Calculated properties

[r2SCAN] NaHgPO4 in Cmcm: high-frequency edge of the phonon DOS = 1121 1/cm, maximum longitudinal phonon frequency at the Gamma point = 1121 1/cm, average phonon frequency ⟨ω⟩ = 403 1/cm, Debye temperature Θ_D based on the mean phonon frequency ⟨ω⟩ = 773 K, max. phononic bandgap width = 281 1/cm, phonon zero-point energy E_ZP = 75.0 meV/atom
[r2SCAN+U] MgMnAsO6 in #163 (remark: may be too low, without LO-TO splitting): high-frequency edge of the phonon DOS = 713 1/cm
[r2SCAN] RbP4N7 in #62: high-frequency edge of the phonon DOS = 1366 1/cm, maximum longitudinal phonon frequency at the Gamma point = 1366 1/cm, average phonon frequency ⟨ω⟩ = 588 1/cm, Debye temperature Θ_D based on the mean phonon frequency ⟨ω⟩ = 1128 K, max. phononic bandgap width = 163 1/cm, phonon zero-point energy E_ZP = 109.3 meV/atom
[r2SCAN] Ba6Lu2W3O18 in #166: high-frequency edge of the phonon DOS = 853 1/cm, maximum longitudinal phonon frequency at the Gamma point = 853 1/cm, average phonon frequency ⟨ω⟩ = 301 1/cm, Debye temperature Θ_D based on the mean phonon frequency ⟨ω⟩ = 577 K, max. phononic bandgap width = 82 1/cm, phonon zero-point energy E_ZP = 55.9 meV/atom
[r2SCAN+rVV10] KPb2(CO3)2F in P63/mmc: high-frequency edge of the phonon DOS = 1511 1/cm, maximum longitudinal phonon frequency at the Gamma point = 1511 1/cm, average phonon frequency ⟨ω⟩ = 442 1/cm, Debye temperature Θ_D based on the mean phonon frequency ⟨ω⟩ = 848 K, max. phononic bandgap width = 327 1/cm, phonon zero-point energy E_ZP = 82.2 meV/atom
[r2SCAN+rVV10] Rb2MnCrS4 in #70: high-frequency edge of the phonon DOS = 462 1/cm, maximum longitudinal phonon frequency at the Gamma point = 462 1/cm, average phonon frequency ⟨ω⟩ = 185 1/cm, Debye temperature Θ_D based on the mean phonon frequency ⟨ω⟩ = 355 K, max. phononic bandgap width = 57 1/cm, phonon zero-point energy E_ZP = 34.4 meV/atom
[r2SCAN+rVV10] Sr2GaSiP in #11 (remark: may be too low, without LO-TO splitting): high-frequency edge of the phonon DOS = 388 1/cm
[r2SCAN+rVV10] BaP3 in C2/m: high-frequency edge of the phonon DOS = 458 1/cm, average phonon frequency ⟨ω⟩ = 226 1/cm, Debye temperature Θ_D based on the mean phonon frequency ⟨ω⟩ = 434 K, max. phononic bandgap width = 48 1/cm, phonon zero-point energy E_ZP = 42.0 meV/atom, gravimetric heat capacity at constant volume (298 K) = 0.383 J/g·K
[r2SCAN+U] 12R-Cs2NaCrF6: high-frequency edge of the phonon DOS = 570 1/cm, maximum longitudinal phonon frequency at the Gamma point = 568 1/cm, average phonon frequency ⟨ω⟩ = 230 1/cm, Debye temperature Θ_D based on the mean phonon frequency ⟨ω⟩ = 442 K, max. phononic bandgap width = 91 1/cm, phonon zero-point energy E_ZP = 42.8 meV/atom
[r2SCAN] MgCr2SnSe6 in #146: high-frequency edge of the phonon DOS = 275 1/cm, maximum longitudinal phonon frequency at the Gamma point = 275 1/cm, average phonon frequency ⟨ω⟩ = 165 1/cm, Debye temperature Θ_D based on the mean phonon frequency ⟨ω⟩ = 316 K, max. phononic bandgap width = 11 1/cm, phonon zero-point energy E_ZP = 30.6 meV/atom
[r2SCAN] Ti7TaC8 in Fm-3m: high-frequency edge of the phonon DOS = 792 1/cm, average phonon frequency ⟨ω⟩ = 440 1/cm, Debye temperature Θ_D based on the mean phonon frequency ⟨ω⟩ = 845 K, max. phononic bandgap width = 52 1/cm, phonon zero-point energy E_ZP = 81.9 meV/atom, gravimetric heat capacity at constant volume (298 K) = 0.448 J/g·K
[r2SCAN+rVV10] PtO2N2 in #166: high-frequency edge of the phonon DOS = 2411 1/cm, average phonon frequency ⟨ω⟩ = 453 1/cm, Debye temperature Θ_D based on the mean phonon frequency ⟨ω⟩ = 870 K, max. phononic bandgap width = 1765 1/cm, phonon zero-point energy E_ZP = 84.3 meV/atom, gravimetric heat capacity at constant volume (298 K) = 0.362 J/g·K
[r2SCAN] Sr3WO6 in #14: high-frequency edge of the phonon DOS = 800 1/cm, average phonon frequency ⟨ω⟩ = 301 1/cm, Debye temperature Θ_D based on the mean phonon frequency ⟨ω⟩ = 576 K, max. phononic bandgap width = 89 1/cm, phonon zero-point energy E_ZP = 55.9 meV/atom, gravimetric heat capacity at constant volume (298 K) = 0.374 J/g·K
[r2SCAN] CaLa2HfO6 in P21/c: high-frequency edge of the phonon DOS = 675 1/cm, average phonon frequency ⟨ω⟩ = 291 1/cm, Debye temperature Θ_D based on the mean phonon frequency ⟨ω⟩ = 559 K, max. phononic bandgap width = 42 1/cm, phonon zero-point energy E_ZP = 54.2 meV/atom, gravimetric heat capacity at constant volume (298 K) = 0.348 J/g·K
[r2SCAN+rVV10] AgCSO3F3 in #148: high-frequency edge of the phonon DOS = 1267 1/cm, maximum longitudinal phonon frequency at the Gamma point = 1267 1/cm, average phonon frequency ⟨ω⟩ = 472 1/cm, Debye temperature Θ_D based on the mean phonon frequency ⟨ω⟩ = 906 K, max. phononic bandgap width = 223 1/cm, phonon zero-point energy E_ZP = 87.8 meV/atom
[r2SCAN] ZnCr2Se2S2 in F-43m: high-frequency edge of the phonon DOS = 369 1/cm, average phonon frequency ⟨ω⟩ = 212 1/cm, Debye temperature Θ_D based on the mean phonon frequency ⟨ω⟩ = 408 K, max. phononic bandgap width = 12 1/cm, phonon zero-point energy E_ZP = 39.5 meV/atom, gravimetric heat capacity at constant volume (298 K) = 0.405 J/g·K